First-principles data

According to PBEsol, VFe [Cmmm] (constrained to the MoFe lattice) has a mean NN distance of 2.575 Å and a ⟨d_NN⟩ (V site, 14-fold coordination) of 2.752 Å.

At the PET-OMat-S (machine-learned potential) level, Au3Sn3Si [Cm] shows a formation energy from the elements of -0.08 eV/atom.